Computed values

Crystal, Space group, Case, Theory, Remark, Result
stannite-type Cu₂CoSnSe₄, -, -, SCAN+rVV10, -, calculated widest gap near the Fermi level 0.250 eV; calculated gap between filled and empty levels 0.250 eV
Mg6Bi2N, Fm-3m, -, DFT (r2SCAN), -, lattice constant a 9.012 Å; density 5.244 g/cm³; mean distance to the nearest neighbour 2.406 Å; mean distance from Bi to its 12 nearest neighbours 3.187 Å
AlB2-type YSi₂, -, "Al_Si, 1 in 24", DFT (r2SCAN), -, substitution energy -0.22 eV
YSc₄AlN₆ (100) surface, "C2/m, no. 12", 9.5 Å film, HISS, doubtful: the cell's symmetry or starting geometry may have kept it from a lower structure, calculated band gap 2.13 eV
Ca₃Pt₈In, "Cm, no. 8", "Na_Ca (next to 4 Ca and 12 Pt), 1 in 9", DFT-PBEsol, -, substitution energy 1.57 eV
HfNiCuIn, "P3̄m1, no. 164", "Ta_Hf, 1 in 8", DFT (r2SCAN), -, substitution energy 1.13 eV
FeRh₂Pt, "P4/mmm, no. 123", "neutral V_Pt, 32-atom cell, from the pure elements", r2SCAN+rVV10, -, formation energy 2.84 eV
Cd₂SnSiO₆, "R3, no. 146", -, EV93, -, calculated widest gap near the Fermi level 2.143 eV; calculated gap between filled and empty levels 2.143 eV
K₂Ag₂GeSe₄, "Fddd, no. 70", -, hybrid DFT (HSE06), -, volume 28.8 Å³ per atom
TaTiW4Re8, Amm2, -, OFR2, -, density of states within about 0.4 eV of the Fermi level 0.769 states/eV per atom
SnGe₄Se₃Te₂, "P1, no. 1", "neutral Ge_Te (3-fold site), 30-atom cell", hybrid DFT (HSE06), -, calculated widest gap near the Fermi level 0.393 eV; calculated gap between filled and empty levels 0.000 eV
GeSbSe, "C2/m, no. 12", "two-dimensional structure, 1 layer", HSE06+D3, -, calculated smallest direct gap 1.463 eV
SiSe, "C2/m, no. 12", -, hybrid DFT (HSE06), -, calculated band gap 0.56 eV
Cd₂SnS₂Se (112̄0) surface, "P3m1, no. 156", 9.9 Å film, HISS, -, electron affinity 3.96 eV
InGaNAs (110) surface, "Pmc2₁, no. 26", 16.4 Å film, DFT (LDA), -, electron affinity 4.96 eV
β-As₂Te₃, "R3̄m, no. 166", "two-dimensional structure, 2 layers", MVS, -, electron effective mass 0.12 electron masses